Computed values

| Compound | Symmetry | Functional | Crystallographic density Dx [g cm⁻³] | Mean nearest-neighbour distance [Å] | Unit-cell edge length a [Å] | Lattice constant c [Å] | Mean distance d_avg of the 4 nearest atoms from the Au site [Å] |
|---|---|---|---|---|---|---|---|
| LaScAuSi2 | I-4m2 | r2SCAN | 7.015 | 2.686 | 4.321 | 11.08 | 2.670 |